Crystal, Symmetry, Method, Adsorption energy of whole H2O in r2SCAN [eV]
Sc2Co3Ru(10-10) slab, P63/mmc, r²SCAN, -1.00
Sr3Ni2In3(100) slab, C2/m, r²SCAN, -0.80